binary-encounter-Bethe (BEB) theory on Hartree-Fock orbitals with an ωB97M-V threshold predicts that gaseous Si2Me6 (name: hexamethyldisilane) (remark: not checked against measurements) has a maximum total ionisation cross section by electron impact of 24.2 Å² and an incident electron energy at maximum ionization cross section of 70 eV.

RPBE-D3//r2SCAN+rVV10 predicts that EtSH adsorbed on AlN(0001), with NH2 on three in four of the top Al atoms and NH3 on the rest (molecularly adsorbed at 1.00 per nm²) (remark: not checked against measurements; the slab has an unscreened polarization field) has an energy of adsorption, negative when adsorption is favorable of -0.41 eV.